{"compound": "Ca-Sn compound Ca₃Sn", "space_group": "Pm3̄m, cubic", "method": "DFT-r2SCAN", "atomic volume [Å^3/atom]": 31.2}
{"compound": "Ti5Fe4Sb4", "space_group": "R3m", "method": "PBEsol+DMFT at 600 K with a fixed double counting", "magnetic-ion character at the poorer band edge in DMFT, set to 0 if gapless or if a wide band determines the gap [%]": 0.00, "mean long-time local moment on iron in dynamical mean-field theory [Bohr magnetons]": 0.34}
{"compound": "Fe₂W Laves phase(213̄0) surface", "method": "DFT-r2SCAN", "work function φ [eV]": 4.28}
{"compound": "BiSbTe₃", "space_group": "R3m, rhombohedral", "method": "r²SCAN+rVV10", "net magnetic moment μ [μB per atom]": 0.00}